Calculated properties

Within r²SCAN, Sc2SnC MAX phase is found to have a modulus of rigidity (G) of 68.5 GPa, a Young's modulus (Y) of 168 GPa, a Poisson's ratio ν of 0.22, a calculated density of 5.02 g/cm³, a bulk modulus B of 100 GPa and an AU of 0.04.
Within r²SCAN, AgAl2 (P-3m1) is found to have a modulus of rigidity (G) of 47.9 GPa, a Young's modulus (Y) of 124 GPa, a Poisson's ratio ν of 0.29, a calculated density of 5.47 g/cm³, a bulk modulus B of 97.7 GPa and an AU of 0.42.
Ba3Sn2P4 (P21/c) was studied in r²SCAN+rVV10, where its modulus of rigidity (G) equals 25.4 GPa, its Young's modulus (Y) equals 63.8 GPa, its Poisson's ratio ν equals 0.25, its calculated density equals 4.63 g/cm³, its bulk modulus B equals 42.8 GPa and its AU equals 0.96.
Y2TaNbSi2 (P-4m2) was studied in r²SCAN, where its modulus of rigidity (G) equals 59.2 GPa, its Young's modulus (Y) equals 151 GPa, its Poisson's ratio ν equals 0.27, its calculated density equals 6.76 g/cm³, its bulk modulus B equals 109 GPa and its AU equals 2.3.
Within r²SCAN, Ho3Al2 (P42/mnm) is found to have a modulus of rigidity (G) of 41.6 GPa, a Young's modulus (Y) of 103 GPa, a Poisson's ratio ν of 0.23, a calculated density of 7.23 g/cm³, a bulk modulus B of 64.5 GPa and an AU of 0.17. When Ho3Al2 (phase not stated) is measured, the density is 7.232 g/cm³ (X-ray density).
Within r²SCAN+rVV10, AuNb2S6 (C2/m) is found to have a modulus of rigidity (G) of 26.5 GPa, a Young's modulus (Y) of 66.8 GPa, a Poisson's ratio ν of 0.26, a calculated density of 5.35 g/cm³, a bulk modulus B of 33.9 GPa and an AU of 4.9.
Within r²SCAN+rVV10, MgCd4Se5 (I-4) is found to have a modulus of rigidity (G) of 14.9 GPa, a Young's modulus (Y) of 40.9 GPa, a Poisson's ratio ν of 0.37, a calculated density of 5.17 g/cm³, a bulk modulus B of 53.2 GPa and an AU of 1.3.
Sc3RuC4 (C2/m) was studied in r²SCAN, where its modulus of rigidity (G) equals 123 GPa, its Young's modulus (Y) equals 304 GPa, its Poisson's ratio ν equals 0.24, its calculated density equals 5.11 g/cm³, its bulk modulus B equals 187 GPa and its AU equals 0.19.